Lu5In3 [#193]
functional: r²SCAN
cohesive energy: 4.04 eV per atom

ZnIn2Te4 (zinc indium telluride) [#82]
functional: r2SCAN+rVV10
cohesive energy: 2.90 eV per atom

Ni2VGa [Fm-3m]
functional: r²SCAN
cohesive energy: 4.49 eV per atom

K2PdSe10 [#55]
functional: r2SCAN+rVV10
cohesive energy: 3.01 eV per atom